DFT results

compound & space group & functional & remark & excess enthalpy over a mechanical mixture of Cm SnGe2Si2 and Cm SnC2Si2 [meV atom⁻¹] \\
\hline
Sn2GeC3Si4 & Cm & GGA-PBEsol & doubtful: the cell and its end members may not have kept one structure & -70.63 \\